MnSnF6 (P312, no. 149), Mössbauer hyperfine parameters of 119Sn / r2SCAN / tin isomer shift referenced to SnO2 or CaSnO3 -0.28 mm/s / nuclear quadrupole splitting of Sn 0.18 mm/s / main component Vzz of the EFG tensor at Sn -2.21 ×10²¹ V/m² / EFG asymmetry parameter η at the Sn site 0.00